| crystal | system | functional | remark | ground-state intrinsic atomic orbital (IAO) charge on the oxygen atom [e] |
|---|---|---|---|---|
| nitrided SiO2 on Si(001) | O atom (bonded to 2 Si at 1.61 to 1.65 Å with an angle of 148°; 1.9 Å from the defect's centre; 0.3 Å into the amorphous SiO2 from the interface) at a regular Si-Si bond with added H and OH (charge 0; 1.0 Å into the Si from the interface) in a stack | HSE06 | one small model of the interface | -0.91 |